DFT results

Formula & Symmetry & Functional & Result \\
\hline
rhombohedral Al4Co3 & R-3m, rhombohedral & r²SCAN & nearest neighbours (Co–Al) 2.39 Å \\
monoclinic Mn2Na2S3 & C2/c, monoclinic & r²SCAN & bulk over shear modulus 2.07; longitudinal sound speed 4.78 km/s; transverse sound speed 2.59 km/s; mean sound speed 2.89 km/s; Debye temperature 311 K; minimum lattice thermal conductivity 0.73 W/(m K) \\
Rb3Mg2Cl7 & I4/mmm & r2SCAN+rVV10 & volume 26.6 Å³ per atom \\
monoclinic ZnSr2PN & P21/m, monoclinic & r²SCAN & electron mass (at 18° from [101]) 0.63 m_e; electron mass (along b) 0.69 m_e; electron mass (at 5° from [10−1]) 1.9 m_e \\
monoclinic RhPd2Se6 & C2/m, monoclinic & r2SCAN+rVV10 & states at the Fermi level 0.25 per eV per atom \\
ScPtZnIn & F-43m & r²SCAN & mean Bader charge (Sc) 1.56 e; mean Bader charge (Pt) -1.69 e; mean Bader charge (Zn) -0.18 e; mean Bader charge (In) 0.31 e \\
CaAc2VO6 & P21/c & r2SCAN+U & mean electron effective mass 3.10 electron masses \\
orthorhombic Pt2PdMg3 & Cmmm, orthorhombic & r²SCAN & reflectance (450 nm) 60 %; reflectance (550 nm) 61 %; reflectance (633 nm) 67 %; reflectance (650 nm) 68 % \\
hexagonal RhZr6Se2 & P-62m, hexagonal & r²SCAN & states at the Fermi level per eV per atom of its element (Zr 4d) 0.67; states at the Fermi level per eV per atom of its element (Rh 4d) 0.30; states at the Fermi level per eV per atom of its element (Se 4p) 0.047 \\
(NH4)2NaCrF6 & Fm-3m & HSE06 & computed least direct gap 5.89 eV \\
sodalite-type Mg4P6N12S & - & r²SCAN & energy above hull 0.0 meV/atom; cohesive energy 4.83 eV/atom; density 2.82 g/cm³ \\
orthorhombic Ca4Sb3 & Pbam, orthorhombic & r2SCAN+rVV10 & electron mass (along c) 0.16 m_e; electron mass (along a) 10 m_e; electron mass (along b) 12 m_e \\